DFT results

rev-vdW-DF2 predicts that the reaction CCCCO* → CCC* + CO* on Mo(110) (remark: this method missed its lab check) has an E$_{TS}$ − E$_{IS}$, with the adsorbed reactant as initial state of 0.63 eV.